Simulation summary

harmonic transition-state theory on RPBE//rev-vdW-DF2 gives the reaction Mo(C6H6)(CO)2* → Mo(C6H6)(CO)* + CO* on Mo(110) (remark: the saddle has no imaginary mode on a rigid slab; the barrier may be too low, as DFT didn't follow the whole path) a log10 of the forward rate constant in s⁻¹ at 200 °C of 6.9, a log10 of the forward rate constant in s⁻¹ at 300 °C of 8.0 and a log10 of the forward rate constant in s⁻¹ at 400 °C of 8.7.